{"formula": "Ru2CoCuAl2(110)", "sg": "P4/mmm", "case": "t_film = 6.1 Å", "xc": "GGA-PBEsol", "remark": "doubtful", "mean density of states in a window of roughly ±0.2 eV centred on EF [states/eV per atom]": 1.183}